monoclinic C10H6Br6HgN2 (C2/m, #12) by r2SCAN+rVV10 → distance between the nearest carbon and hydrogen atoms 1.08 Å, distance between the nearest carbon and nitrogen atoms 1.33 Å, nearest-neighbour C–C distance 1.39 Å, distance between the nearest carbon and bromine atoms 1.89 Å, distance between the nearest mercury and nitrogen atoms 2.45 Å, distance between the nearest hydrogen and bromine atoms 2.70 Å
orthorhombic Y5Ga2Sn2 (Cmce, #64) by DFT-r2SCAN → nearest-neighbour Ga–Ga distance 2.68 Å, distance between the nearest yttrium and gallium atoms 3.09 Å, distance between the nearest yttrium and tin atoms 3.12 Å